r²SCAN+U predicts that a neutral O vacancy in BaCoP2O7 (space group P-1) (site 2i at 0.27 0.63 0.09, O-rich) has a formation enthalpy of 4.42 eV.
r²SCAN with HSE06 band edges predicts that Se on S's site in Zn4Se3S (space group R3m) (in the growth that favours it most) (remark: Its formation energy is below zero at every Fermi level, so either the crystal takes up this defect in bulk, or a competing phase that would limit it isn't listed) has a formation energy in the 0 charge state with the Fermi level at the valence band maximum of -0.13 eV.
HSE gives Mo on W's site next to O on S's site in 2H-WS2 (space group P63/mmc) an E_bind (Mo_{W}^{0} + O_{S}^{0} → (Mo_{W}-O_{S})^{0}, energy released on pairing) of -0.05 eV.
r²SCAN gives the (0001) face of rhombohedral BaMg2(PO4)2 (space group R-3, #148) (top layer half a layer of Ba, then O) an energy of filled surface states above the top of the valence band of 0.14 eV and an azimuthally averaged tensile surface stress of -0.3 N/m.
HSE predicts that the F_{O} defect in orthorhombic SrSnO3 (strontium tin oxide) (space group Cmcm, #63) (site 4c at 0 0.93 0.25) (remark: further charges may be stable) has an E(+/0) - E_VBM of 4.09 eV and a donor ionization energy (+/0) of 0.03 eV.
r²SCAN+rVV10 with HSE06 band edges predicts that the Cl_{O} defect in molybdic anhydride-II (space group P21/m, #11) (site 2e at 0.23 0.25 0.45) (remark: further charges may be stable) has an emission bandwidth at 300 K for hole capture by a center of charge 0 of 0.55 eV.
r²SCAN+rVV10 gives In3AlAs4 (space group P-43m) a d_NN(Al–As) of 2.47 angstrom and a d_NN(In–As) of 2.63 angstrom.
r²SCAN gives the (001) surface of beta-Cu2V2O7 (space group C2/c) (ending in Cu over O) an E_surf of 0.65 J m-2.
r²SCAN+U predicts that the (001) face of tetragonal NiNb2O6 (nickel(II) niobate) (space group P42/mnm, #136) (top layer half a layer of NiO2, then NbO2) has an azimuthally averaged tensile surface stress of 0.0 N/m.
r²SCAN predicts that the (111) face of double perovskite Ba2MgMoO6 (top layer half a layer of Mg, then BaO3) has an E_surf of 1.22 J m-2.
r²SCAN predicts that a random alloy of Cu2Zn0.75Mg0.25SiS4 (space group Pmn21) has a formation enthalpy of -0.72 eV/atom.
r²SCAN+U gives the (130) face of orthorhombic AgNiF3 (space group Cmcm, #63) (top layer Ag, then F) a local magnetic moment of the topmost Ni atoms of 1.71 μ_B.
r²SCAN with HSE06 band edges gives the Zr_{i} defect in hexagonal Zr2N2Se (space group P63/mmc, #194) (remark: further charges may be stable) an emission linewidth at 300 K for electron capture by the +4 charge state of 0.33 eV.
HSE gives the (010) surface of NaLiCO3 (space group P1) (ending in Li over 2 Li, from the bulk band edges) an ionization potential of 6.87 eV.
r²SCAN+rVV10 predicts that the (101) face of tetragonal KAlTe2 (space group I4/mcm, #140) (top layer Te, then KAl) has an E_surf of 0.47 J m-2.
r²SCAN+rVV10 gives rhombohedral Ca3MgI8 (space group R-3m, #166) a calculated smallest same-k valence-to-conduction gap with SOC of 3.25 eV.